According to DFT (PBE), the ScSbTe (010) surface [Cmcm, orthorhombic] has a specific surface energy of 0.01 J m⁻². According to DFT (r2SCAN), the (010) surface of MgBe2O3 [Cmc21] has a specific surface energy of 1.38 J m⁻². According to DFT (PBE), the cubic inverse perovskite Ba3SbN (110) surface (another cut) has a specific surface energy of 0.78 J m⁻². At the DFT (PBE) level, the YZrRe4 (0001) surface [P-3m1, trigonal] (another cut) shows a specific surface energy of 2.18 J m⁻². According to DFT (r2SCAN), the YIr3B2 (10-1) surface [C2/m, monoclinic] has a specific surface energy of 1.63 J m⁻². According to r2SCAN+rVV10, the (0001) surface of Ba3(BO3)As [P63/mmc] (remark: may be polar) has a specific surface energy of 0.89 J m⁻². At the DFT (r2SCAN) level, the (10-10) surface of LaS [P63/mmc] shows a specific surface energy of 0.77 J m⁻². According to r2SCAN+rVV10, the cubic Li2S (331) surface has a specific surface energy of 0.62 J m⁻². According to DFT (r2SCAN), the PrIr3B2 (10-11) surface [P6/mmm, hexagonal] has a specific surface energy of 1.66 J m⁻². At the DFT (r2SCAN) level, the (01-12) surface of KNi12B6 [R-3m] (no spin) shows a specific surface energy of 2.06 J m⁻². At the r2SCAN+rVV10 level, the Ba3BiBO3 (11-28) surface [P6_3/mmc, hexagonal] shows a specific surface energy of 0.76 J m⁻². According to DFT (r2SCAN), the half-Heusler MgPdSb (100) surface [F-43m, cubic] has a specific surface energy of 1.05 J m⁻². According to DFT (r2SCAN), the (001) surface of ZrP2 [Pnma] has a specific surface energy of 1.36 J m⁻². At the r2SCAN+rVV10 level, the CaAcTeI3 (201) surface [P2_1/m, monoclinic] (remark: perhaps lowered by a distortion) shows a specific surface energy of 0.28 J m⁻². At the DFT (r2SCAN) level, the BaTh2Au2 (001) surface [I4/mmm, tetragonal] shows a specific surface energy of 0.71 J m⁻². At the DFT (r2SCAN) level, the Sr2ZnSi2O7 (110) surface [P-42_1m, tetragonal] shows a specific surface energy of 1.23 J m⁻².